gaseous Ge(dmamp), name: (1-dimethylamino-2-methyl-2-propoxo)germanium
functional: r2SCAN-D4//ωB97X-D3(BJ)
remark: not checked against measurements
vertical ionization energy: 5.47 eV
adiabatic ionization energy: 5.24 eV
adiabatic electron affinity (the anion is rearranged): 0.26 eV
anion vertical detachment energy (the anion is rearranged): 1.04 eV

gaseous Sb(NH2), name: amidoantimony
functional: r2SCAN-D4//ωB97X-D3(BJ)
remark: not checked against measurements; a ground state's spin is unsure
vertical ionization energy: 7.60 eV
adiabatic ionization energy: 7.40 eV
vertical electron affinity: 0.83 eV
adiabatic electron affinity: 0.91 eV